Calculated properties

According to PET-OMat-S (machine-learned potential), Ga5NAs4 (space group Imm2) has a ΔEf of -0.24 eV atom⁻¹.
At the HSE06 hybrid DFT level, MnGa2Se4 (space group I-4) (-3.6% biaxial strain in the (001) plane, other dimensions held) shows a mean nearest-neighbour distance of 2.417 Å, a shortest Se–neighbor distance in the first coordination shell of 2.398 Å and a longest Se–X distance (X = first-shell neighbor) of 2.521 Å.
According to r2SCAN meta-GGA, InNaO2 (space group No. 160) has a mass density of 5.553 g/cm^3, a mean nearest-neighbour distance of 2.260 Å, an a-axis length of 3.219 Å, a lattice parameter c of 16.97 Å and an avg. NN distance at the Na site (6 neighbors) of 2.478 Å.
At the HSEsol level, Ti4NbCo (space group P4/mmm) shows an electronic density of states near the Fermi level (within about 0.4 eV) of 0.770 states/eV per atom, a spin polarization near EF of 1.33 % and a largest on-site spin moment of 1.528 μ_B.
At the PET-OMat-S (machine-learned potential) level, ordered Sc2Hf0.5Zr0.5N2 (space group No. 12) shows a cell volume per atom of 14.2 A^3/atom.
According to r2SCAN meta-GGA, L12 Pd3Cr (remark: not the ground state) has a cell volume per atom of 14.7 A^3/atom.
According to TM, ZnBe3SeTe3 (space group No. 160) has a cell volume per atom of 22.1 A^3/atom.
According to MACE-MPA-0 (machine-learned potential), ordered Ga2.5Al1.5N3As (space group No. 156) has a polycrystalline shear modulus in the Voigt-Reuss-Hill approximation of 48.53 GPa, a VRH Young's modulus of 126.8 GPa, a second-order elastic constant C11 of 174.8 GPa, a second-order elastic constant C12 of 66.80 GPa, a second-order elastic constant C13 of 76.42 GPa and a second-order elastic constant C33 of 192.6 GPa.
According to DFT-LDA, YGe2TaO8 (space group No. 119) has a calculated Eg (direct) of 3.647 eV.
At the BEEF-vdW level, chalcopyrite ZnSiN2 shows a bulk modulus K of 193 GPa.
According to GGA-PBEsol, AlTa6Ge (space group No. 200) (remark: without LO-TO splitting) has a maximum zone-center phonon frequency (no LO-TO splitting) of 299 cm⁻¹.
According to HSE06 hybrid DFT, Pd2Si3 (space group No. 194) has an electronic density of states near the Fermi level (within about 0.2 eV) of 0.222 states/eV per atom.
According to GGA-PBEsol, Ag2MgGeTe4 (space group I-4) has a minimum optical phonon frequency ω_min at the Γ point (imaginary modes negative) of 26.02 cm⁻¹.
According to r2SCAN meta-GGA, AgHg2GaTe4 (space group I-42m) (+1.2% biaxial strain in the (001) plane) has a strain energy per atom of 1.227 meV/atom and a direction-averaged in-plane stress σip (positive for tension) of 0.485 GPa.
According to GGA-PBEsol, AlCu2Mg2 (space group No. 71) has an isotropic aggregate VP of 5.673 km/s, a vt (polycrystal) of 3.180 km/s and a ΘD (elastic) of 417.3 K.
According to r2SCAN meta-GGA, AlRuZr4N2 (space group No. 187) has a cell volume per atom of 15.7 A^3/atom.